Calculated properties

| formula | symmetry | system | functional | result |
|---|---|---|---|---|
| Nb4Zn3Al6Si3 | Pmm2 | (010) in-plane biaxial strain of -1% | DFT (PBEsol) | lattice parameter a 3.666 Å; b 7.514 Å; unit-cell edge length c 8.599 Å; calculated density 5.705 g/cm^3; average nearest-neighbor distance ⟨d_NN⟩ 2.618 Å; shortest bond length from Zn to its first coordination sphere 2.624 Å |
| PtPdSe4 | P21/c | -1% uniaxial strain along [001] | rev-vdW-DF2 | lattice parameter a 7.860 Å; b 5.787 Å; unit-cell edge length c 5.861 Å; calculated density 7.692 g/cm^3; average nearest-neighbor distance ⟨d_NN⟩ 2.440 Å; shortest bond length from Pt to its first coordination sphere 2.449 Å |